Computed values

Q: What does r2SCAN+rVV10 give for an O atom (bonded to 3 Rh of the surface) of reacted N2O (split into N2 (on Rh) and O (on Rh)) on clean Rh(111) (surface coverage 1.01 nm⁻²) (remark: other products may be lower)?
A: The shortest adsorbate–surface O–Rh distance is 1.97 angstrom, the maximum O–Rh bond distance to the substrate is 1.99 angstrom and the height relative to the topmost heavy atom of the surface before adsorption is 1.3 angstrom.